DFT results

We ran HSE06+BSE on 3C-SiC (+1% equibiaxial strain in (111), other strain components zero) and found that its 589 nm refractive index with excitonic contributions included is 2.770. As measured, unstrained SiC (β (zincblende), F-43m) has a refractive index of 2.63 (at 671 nm, lithium light).